Computed values

r2SCAN meta-GGA run on NaLi2LaBi2 [P-3m1] finished: bulk modulus K = 37 GPa
DFT (PBEsol) run on CdAsP [C2], at 1.5 GPa finished: N(E) within ~0.2 eV of EF = 0.316 states/eV per atom
mBJ run on SrP3 [C2/m], at 3 GPa finished: energy at which optical absorption first reaches 10 per micrometre = 2.123 eV, R(589 nm) = 32.04 %, index of refraction at 589 nm = 3.545, extinction coefficient at 589 nm = 0.459, index of refraction at 193 nm = 2.098, extinction coefficient at 193 nm = 2.248
r2SCAN meta-GGA run on PdAg2Zn2 [R-3m] finished: N(E) within ~0.2 eV of EF = 0.230 states/eV per atom
PET-OMAD-S (machine-learned potential) run on Ag2ZnS2 [P2_1/c] finished: cell volume per atom = 18.5 Å³ per atom
SevenNet-l3i5 (machine-learned potential) run on Ba2PtNiZn6 [Fm-3m] finished: E_form = -0.29 eV per atom
DFT-LDA run on NpAsS [P4/nmm], +0.5% biaxial strain in the (001) plane finished: N(E) within ~0.2 eV of EF = 1.924 states/eV per atom, spin polarisation near the Fermi level = 85.56 %, maximum local spin moment = 3.221 μ_B
r2SCAN meta-GGA run on CoRu2Ni3GeSi5 [P4mm] finished: mass density = 7.404 g/cc, mean nearest-neighbor separation = 2.333 Å, cell length a = 3.124 Å, unit-cell edge length c = 14.95 Å, avg. NN distance at the Ru site (12 neighbors) = 2.711 Å